Simulation summary

| Crystal | Case | Theory | Remark | Segregation energy from the film's middle (negative if favorable) [eV per Be] |
|---|---|---|---|---|
| free-standing rutile (P42/mnm) TiO2(110) slab with 6 cation layers | 2×1 cell with bare faces: 1 Be substituted for Ti, 1 V_O, 38 Å² cell, dopant layer = 2nd cation layer from the surface | one-shot HSE06 on r2SCAN+rVV10 orbitals and geometries | the same calculation in r2SCAN+rVV10 missed its lab check | 0.258 |